First-principles data

tetragonal Al4Y5La (space group P4/mmm)
functional: r2SCAN+rVV10
ΔEf: -0.37 eV/atom

rhombohedral AlGa2BAs4 (space group R3m)
functional: PBEsol
ΔEf: -0.12 eV/atom

rhombohedral Pb3MgS4 (space group R-3m)
functional: PET-MAD-S 1.6 (machine-learned potential)
ΔEf: -0.91 eV/atom

orthorhombic MoTaTe4 (space group Pmn21), isolated sheet, 1-layer
functional: LDA
remark: doubtful: it includes the strain energy of another functional's geometry
ΔEf: -0.26 eV/atom

orthorhombic ZnCs2Si (space group Cmcm)
functional: r2SCAN
ΔEf: -0.09 eV/atom

CaIr2O6 (space group P-31m)
functional: PBEsol
remark: doubtful
ΔEf: -1.31 eV/atom

monoclinic Al5Ga3PAs7 (space group Pm)
functional: PET-OMAD-S (machine-learned potential)
ΔEf: -0.40 eV/atom

orthorhombic Ti2Hf2N (space group Cmmm)
functional: r2SCAN-L
remark: doubtful: it includes the strain energy of another functional's geometry
ΔEf: -0.80 eV/atom

monoclinic Zn4Ni2ScY5 (space group C2/m)
functional: r2SCAN
ΔEf: -0.37 eV/atom

orthorhombic IrFeB (space group Fdd2)
functional: r2SCAN
ΔEf: -0.19 eV/atom

Ta3NbO10 (space group Pm)
functional: r2SCAN
ΔEf: -2.96 eV/atom

monoclinic SnHgAg2S3Te (space group Cm)
functional: SevenNet-l3i5+D3(BJ) (machine-learned potential)
ΔEf: -0.23 eV/atom

monoclinic Ni3Pt4CoFe (space group Cm)
functional: PBEsol
ΔEf: -0.12 eV/atom

monoclinic Cs6P2Se5S (space group Cm)
functional: PBEsol
ΔEf: -0.90 eV/atom

monoclinic AlIn2BSb4 (space group Cm)
functional: r2SCAN
ΔEf: 0.06 eV/atom

orthorhombic SnNa2ICl3 (space group Amm2)
functional: HSE06
ΔEf: -1.40 eV/atom